Computed values

Calculations on SeTe$_{5}$Zn$_{6}$ (P3m1) with r2SCAN yield a hole eff. mass (directional harmonic avg.) of 0.287 mₑ.
Calculations on CaCdMg$_{2}$S$_{4}$ (Cm) with PBE yield a hole eff. mass (directional harmonic avg.) of 1.595 mₑ.
With PBE+D3(BJ), we obtain for Ga$_{4}$SSe$_{2}$Te (P3m1) a hole eff. mass (directional harmonic avg.) of 0.259 mₑ.
Calculations on Ba2MgCl4I2 (I4/mmm) (at 1 GPa) with PBEsol yield a hole eff. mass (directional harmonic avg.) of 1.176 mₑ.